Computed values

- cubic Au12Ge(001) slab (No. 204), 3.8 Å film: DFT (r2SCAN) (remark: doubtful) density of states within about 0.2 eV of the Fermi level 0.375 states/eV per atom
- monoclinic HfZr2STe5 (No. 8), 2D sheet, 2 layers: r²SCAN+rVV10 density of states within about 0.2 eV of the Fermi level 0.185 states/eV per atom
- orthorhombic YNiAl3(010) slab (No. 62), 4.0 Å film: DFT (r2SCAN) density of states within about 0.2 eV of the Fermi level 0.887 states/eV per atom
- LaIrSn3, slab model of the (100) surface, about 10 Å thick (on the ordered crystal's own axes), with Ge for the outermost Sn: hybrid DFT (HSE06) density of states within about 0.2 eV of the Fermi level 0.440 states/eV per atom
- awaruite (Ni3Fe): PBEsol+SOC density of states within about 0.2 eV of the Fermi level 0.781 states/eV per atom, largest spin moment on one atom 2.828 μB, largest orbital moment on one atom, in size 0.055 μB; vs experiment: ordered moment = 2.97 μB (Cu3Au type, for Fe, ordered, neutron diffraction)
- hexagonal Hf6GaP2(10-10) slab (No. 189), 18.5 Å film: HISS density of states within about 0.2 eV of the Fermi level 0.404 states/eV per atom
- Ti3NSe (Cmcm), (110) surface, 12.2 Å film: DFT (LDA) density of states within about 0.2 eV of the Fermi level 0.636 states/eV per atom
- orthorhombic W2Cr (No. 63): DFT (PBEsol) density of states within about 0.2 eV of the Fermi level 0.549 states/eV per atom
- rhombohedral TaIr3(0001) slab (No. 166), 11.1 Å film: HSE12s density of states within about 0.2 eV of the Fermi level 0.529 states/eV per atom
- MgSc3Pd2, (110) film, about 12 Å thick, with Cd for the outermost Mg: hybrid DFT (HSE06) density of states within about 0.2 eV of the Fermi level 0.582 states/eV per atom
- monoclinic Al2Cu(010) slab (No. 11), 7.0 Å film: DFT (PBEsol) (remark: doubtful) density of states within about 0.2 eV of the Fermi level 0.302 states/eV per atom
- rhombohedral TiSTe (No. 166), 2D sheet, 3 layers: r²SCAN+rVV10 density of states within about 0.2 eV of the Fermi level 0.399 states/eV per atom
- La2Rh2Pd (P4/mbm), (101) surface, 3.4 Å film: optB88-vdW density of states within about 0.2 eV of the Fermi level 0.466 states/eV per atom
- YNbAsO (P4/nmm), (100) surface, 7.9 Å film: DFT (r2SCAN) density of states within about 0.2 eV of the Fermi level 0.483 states/eV per atom
- Ta3Au2 (I4/mmm), (001) surface, 22.8 Å film: HSE03 density of states within about 0.2 eV of the Fermi level 0.617 states/eV per atom
- L10 CoNi(110) slab, 6.9 Å film: rMGGAC (remark: doubtful: the run may have ended in a false, metastable or unconverged electronic or spin state) density of states within about 0.2 eV of the Fermi level 0.896 states/eV per atom, spin polarisation near the Fermi level -73.03 %, largest spin moment on one atom 2.141 μB
- rhombohedral MgTi2C(11-20) slab (No. 166), 9.2 Å film: AM05 density of states within about 0.2 eV of the Fermi level 0.846 states/eV per atom
- WRh8 (I4/mmm), (100) surface, 8.1 Å film: hybrid DFT (HSE06) density of states within about 0.2 eV of the Fermi level 0.846 states/eV per atom
- TaSn2 (P6422): DFT (LDA) density of states within about 0.2 eV of the Fermi level 0.505 states/eV per atom
- hexagonal MnCuGa(11-20) slab (No. 187), 8.1 Å film: HSEsol density of states within about 0.2 eV of the Fermi level 0.312 states/eV per atom, spin polarisation near the Fermi level -29.66 %, largest spin moment on one atom 4.179 μB
- PtNiF2 (R-3m), (11-20) surface, 8.4 Å film: mBEEF (remark: doubtful: the run may have ended in a false, metastable or unconverged electronic or spin state) density of states within about 0.2 eV of the Fermi level 0.494 states/eV per atom, spin polarisation near the Fermi level 4.77 %
- YZnGa3, (100) film, about 8 Å thick: HSEsol (remark: doubtful) density of states within about 0.2 eV of the Fermi level 0.239 states/eV per atom
- monoclinic Mn2Fe3Pd(010) slab (No. 12), 3.5 Å film: DFT (r2SCAN) density of states within about 0.2 eV of the Fermi level 0.543 states/eV per atom, spin polarisation near the Fermi level -53.50 %, largest spin moment on one atom 3.953 μB
- orthorhombic TaNb2Si6(001) slab (No. 21), 19.7 Å film: MS-B86bl density of states within about 0.2 eV of the Fermi level 0.519 states/eV per atom